Computed values

Crystal & Symmetry & Case & Functional & Remark & Result \\
\hline
Ge3Si & P3m1 & +2.4% biaxial strain in the (0001) plane & AM05 & doubtful & strain energy Es 12.95 meV per atom \\
ordered ScGa0.5Al0.5O3 & P-6m2 & uniaxial strain ε = +1.6% along [0001] & SevenNet-l3i5 (machine-learned potential) & - & strain energy Es 1.575 meV per atom; stress along the uniaxial loading direction (positive for tension) 2.904 GPa \\
Sb2Te3 (diantimony tritelluride) & R-3m & (0001) plane strained biaxially by -1% & PBE+D3(BJ) & - & strain energy Es 1.447 meV per atom; mean in-plane normal stress in the tension-positive convention -0.741 GPa \\
Cd6 S3 Se2 Te1 & Cm & (001) plane strained biaxially by +1% & PBE & - & strain energy Es 1.088 meV per atom; mean in-plane normal stress in the tension-positive convention 0.602 GPa \\
Bi2 K1 & Fd-3m & +3.6% biaxial (001) strain at constant perpendicular cell length & PET-MAD-S 1.6 (machine-learned potential) & - & strain energy Es 20.05 meV per atom; mean in-plane normal stress in the tension-positive convention 2.272 GPa \\
dicesium tin hexaiodide double perovskite & - & (110) plane strained biaxially by +1% & PBE & - & strain energy Es 0.393 meV per atom; mean in-plane normal stress in the tension-positive convention 0.129 GPa \\
B3 N8 V3 & P-6 & uniaxial strain ε = -3% along [1-100] & r2SCAN & - & strain energy Es 6.629 meV per atom; stress along the uniaxial loading direction (positive for tension) -6.970 GPa \\
Co2 Cu1 Ru1 & C2/m & uniaxial strain ε = +2.4% along [010] & SevenNet-0 (machine-learned potential) & not the ground state & strain energy Es 2.440 meV per atom; stress along the uniaxial loading direction (positive for tension) 2.668 GPa \\
FePb2TaO6 & Fm-3m & -1% uniaxial strain along [001] & PET-OMat-S (machine-learned potential) & not the ground state & strain energy Es 0.622 meV per atom; stress along the uniaxial loading direction (positive for tension) -1.645 GPa \\
chalcopyrite lithium indium ditelluride & I-42d & (001) plane strained biaxially by +3% & SevenNet-l3i5 (machine-learned potential) & - & strain energy Es 5.080 meV per atom; mean in-plane normal stress in the tension-positive convention 0.774 GPa \\
Au1 Ga3 & Amm2 & (001) plane strained biaxially by +4.5% & PBEsol & doubtful & strain energy Es 12.26 meV per atom \\
Al1 Cu1 Ni1 & P3m1 & (10-10) plane strained biaxially by +3.6% & PET-OMAD-S (machine-learned potential) & - & strain energy Es 21.57 meV per atom; mean in-plane normal stress in the tension-positive convention 7.437 GPa \\